Simulation summary

We ran OFR2 on the (100) surface of LaRuIrGa2 (space group I-4m2) (8.7 Å film) and found that its workfunction is 4.11 eV.
When the (001) surface of MnNi3Ga (space group #15) (8.2-Å-thick slab) is calculated with DFT (PBEsol), the electronic DOS in a window of about ±0.2 eV centered on the Fermi energy is 0.878 states/eV per atom, the spin polarization P close to the Fermi level is -7.34 % and the maximum atom-resolved spin moment is 3.492 Bohr magnetons.
We ran hybrid DFT (HSE06) on the (100) surface of KNaSmNbO5 (space group P4/nmm) (5.6 Å film) and found that its net spin moment is 0.56 μB/atom.
We ran HISS on the Pb(Al) defect (11-fold site) in δ-Al3Ni2 (space group #164) (on 1 of 18 sublattice sites) and found that its electronic DOS in a window of about ±0.4 eV centered on the Fermi energy is 0.199 states/eV per atom.
When a neutral Ni vacancy (7-fold site) in SrNi3Si2 (space group P63/mmc) (36-atom cell, from the pure elements) is calculated with mBEEF (remark: doubtful: it includes the strain energy of another functional's geometry), the E_f is 1.49 eV.
When Sc2MnMoO6 (space group #146) is calculated with OFR2, the net spin moment is 0.49 μB/atom.
When Cd2Cu3Ga (space group #194) is calculated with DFT (r2SCAN), the formation energy from the elements is -0.08 eV atom⁻¹.
When xifengite (Fe5Si3) is calculated with DFT (r2SCAN), the a is 6.706 Å and the cell parameter along the c axis is 4.659 Å. When Fe5Si3 (P63/mcm) is measured, a = 6.757 Å (xifengite).
When AsP3Te6 (space group #8) is calculated with rVV10, the arithmetic mean of the Voigt and Reuss shear moduli is 14.60 GPa, the isotropic Young's modulus in the Voigt–Reuss–Hill (VRH) scheme is 37.75 GPa, the frequency of the highest optical mode at Γ in the computed cell is 255.8 cm^-1, the E_mix (ref. As2Te3 and P2Te3, both R-3m) is -8.182 meV per atom and the ν_VRH is 0.293.
We ran MACE-MPA-0 (machine-learned potential) on RhCoNiAl3 (space group P4mm) and found that its lowest ω_opt(Γ) (< 0 if imaginary) is 117.3 cm^-1.
We ran r2SCAN+rVV10 on the neutral V(Se) defect (site 4 of 4) in Hf2ZrS2Se4 (space group #156) (supercell size: 36 atoms) (remark: doubtful: the moment doesn't fit the electron count, so bands are partly filled on this k-mesh) and found that its net spin magnetic moment per cell is 1.556 Bohr magnetons and its maximum atom-resolved spin moment is 0.242 Bohr magnetons.
When the (100) surface of Fe3PtNi2 (space group #51) (5.5-Å-thick slab) is calculated with DFT (r2SCAN), the computed band gap E_g is 0.00 eV.